When Tl<sub>2</sub>CrF<sub>6</sub> (P-3m1, No. 164) is calculated with DFT-PBEsol, the transverse speed of sound in a polycrystal is 1.107 km/s and the elastic Debye temperature is 149.0 K.
When Ba<sub>2</sub>O(1 0 0) surface (P4/nmm, No. 129) (12.6 Å thick film) is calculated with DFT-r2SCAN, the mean distance to the nearest neighbour is 2.478 Å, the distance between the film's outermost nuclei is 10.40 Å and the shortest distance between two atoms is 2.371 Å.
We ran DFT-r2SCAN on Ca substituting for Nb in Nb3Au (Pm-3n) (1 in 24) and found that its lattice constant a is 5.240 Å, its mean distance from the doped site to its 14 nearest neighbours is 3.101 Å and its change in volume per atom is 1.348 %.
We ran DFT-PBEsol on SnGeC4Si2 (I-4) and found that its formation energy is 0.2 eV per atom.
We ran DFT (LDA) on a substitutional Hg impurity at the Cd site (Hg<sub>Cd</sub>) in ordered Cd<sub>0.5</sub>Zn<sub>0.5</sub>SiP<sub>2</sub> (I-4, No. 82) (site fraction 1/5) (remark: doubtful: it includes the strain energy of another functional's geometry) and found that its substitution energy is -0.1 eV.
When Tl<sub>2</sub>MnSnCl<sub>6</sub>(11-20) surface (R-3, No. 148) (11.1 Å thick film) is calculated with DFT-r2SCAN (remark: not the ground state), the net magnetic moment is 0.5 μB per atom.
When a substitutional Hg impurity at the Zn site (Hg<sub>Zn</sub>) (next to 4 S) in ordered ZnS<sub>0.4</sub>Te<sub>0.6</sub> (I-4m2, No. 119) (site fraction 1/15) is calculated with DFT-r2SCAN, the computed widest gap near the Fermi level is 1.427 eV and the computed gap between filled and empty levels is 1.427 eV.
We ran DFT (LDA) on YZrB<sub>4</sub> (P6/mmm, No. 191) (remark: doubtful: it includes the strain energy of another functional's geometry) and found that its formation energy is -0.9 eV per atom.
When BiAlO<sub>3</sub>(0 0 1) surface (Pcca, No. 54) (9.8 Å thick film) is calculated with r2SCAN+D4, the computed band gap is 2.1 eV.
When Hf<sub>2</sub>PdSi<sub>2</sub>(1 0 0) surface (C2/m, No. 12) (17.9 Å thick film) is calculated with DFT-r2SCAN, the work function is 4.1 eV.
When the (10-10) surface of NiRhF6 (R-3) (4.3 Å film) is calculated with r2SCAN+rVV10 (remark: doubtful: it includes the strain energy of another functional's geometry), the surface energy is 0.9 J/m².
When Mn2Fe3Pt2Ni3 (P4mm) is calculated with MACE-MPA-0 (machine-learned potential) (remark: not the ground state), the lowest optical phonon at the zone centre (negative if imaginary) is 55.11 cm⁻¹.